{"formula": "amorphous InGaZnO4 (cooled at 3 K/ps)", "case": "O atom (bonded to 1 In, 1 Ga and 1 Zn at 1.91 to 2.13 Å), defect-free, quenched sample 2", "xc": "r²SCAN", "remark": "such values missed their lab check; a learned potential made the glass; the sign means little, as η is near 1", "¹⁷O QCC (C_Q) [MHz]": -2.91, "electric-field-gradient (EFG) asymmetry η": 0.92}